Computed values

1. Pd₄In₃Sn₂ (space group C2/m): DFT-HSE06 volume 19.9 Å³/atom
2. Rb₃ClBr₂ (space group P3̄m1), fixed Cs₃ClBr₂ cell: SOGGA11-X calculated smallest direct gap 6.340 eV